Crystal, Space group, System, experiment, Functional, Remark, Result
hexagonal CaSb, "P63/mmc, no. 194", -, -, r2SCAN, -, calculated VBM–CBM gap 0.00 eV
monoclinic Co2Mg3ScY, "C2/m, no. 12", -, -, r2SCAN+rVV10, -, volume per atom 20.1 Å^3/atom
orthorhombic Cs2MnO4Rb, "Imm2, no. 44", -, -, PBEsol, -, formation energy -1.72 eV/atom
monoclinic Ag4Pt7, "C2/m, no. 12", "(100)-oriented surface, slab thickness = 8.9 Å", -, r2SCAN, -, work function Φ 4.68 eV
cubic AuCaGeY, "F-43m, no. 216", "(110)-oriented surface, slab thickness = 7.5 Å", -, PBEsol, -, work function Φ 3.52 eV
tetragonal GeTiV, "I4/mmm, no. 139", "neutral point defect Ti_Ge, 30-site supercell, all Δμ = 0 relative to the elemental phases", -, SevenNet-l3i5 (machine-learned potential), -, E_form 2.83 eV
hexagonal CuGaZr, "P-6m2, no. 187", "neutral point defect Cu_i, 36-site supercell, all Δμ = 0 relative to the elemental phases", -, r2SCAN+D3(BJ)-ATM, -, E_form 0.80 eV
monoclinic Cd2MgSSe2, "Cm, no. 8", "point defect Bi_Se (site 4 of 4), site fraction 1/12", -, r2SCAN, -, substitution energy E_sub 3.39 eV
MoO3, Pnna, "N substituting for O (next to 1 Mo), 1 in 24", -, LDA, -, total spin magnetic moment of the cell 1 μ_B; largest on-site spin moment 0.584 μ_B
ZB indium phosphide, -, "(110)-oriented surface, slab thickness = 6.2 Å", "surface energy 0.86 J/m² (single crystal, (110) face, indentation bend fracture)", mBEEF, doubtful: it includes the strain energy of another functional's geometry, E_surf 0.71 J/m^2
trigonal CNNbZr, "P3m1, no. 156", -, -, rev-vdW-DF2, doubtful: it includes the strain energy of another functional's geometry, formation energy -1.09 eV/atom
rhombohedral calcium hafnate (CaHfO3), "R-3, no. 148", "(0001)-oriented surface, slab thickness = 10.1 Å", -, OFR2, -, EA 0.56 eV
tetragonal iron trigallide (FeGa3), "P42/mnm, no. 136", "point defect Co_Fe, site fraction 1/8", -, PBEsol, -, substitution energy E_sub -0.03 eV
monoclinic As2BRb3, "C2/c, no. 15", "(110)-oriented surface, slab thickness = 6.5 Å", -, PBEsol, -, ionisation energy 2.68 eV
SrMg4Zn, Pmma, "neutral Mg vacancy (next to 8 Mg, 2 Sr and 2 Zn), 24-atom cell", -, r2SCAN, -, mean outward NN displacement Δr around the defect -0.016 Å; displacement d_max of the most displaced host atom 0.144 Å
tetragonal BaTiO3, P4mm, "Mg substituting for Ti, 12.5% Mg", "undoped BaTiO3 (perovskite, P4mm): band gap 3.3 eV (approximate)", DD-r2SCANH, -, calculated widest band gap in the vicinity of the Fermi level 3.412 eV; calculated HOMO-LUMO gap 0.000 eV